DFT results

r2SCAN+rVV10, from the Fermi surface gives Cs3In5F12 [Im-3m] a mean plasma frequency of 2.54 eV.